{"formula": "ligand-elimination step Ir(CH2CHCH2)* + O* → Ir* + CH2CH(CH2)O* on Ir(211)", "xc": "rev-vdW-DF2", "remark": "the saddle is only one stage's, and another may be higher; DFT didn't follow the whole path", "Ir–C distance in the transition state, breaking bond [Å]": 2.10, "length of the forming C-O bond in the transition state [Å]": 2.04, "imaginary frequency of the transition state (magnitude, rigid slab) [cm^-1]": 403, "Bader charge on the adsorbate in the transition state (net) [e]": -0.63, "ZPE correction to E_a,fwd [eV]": -0.04}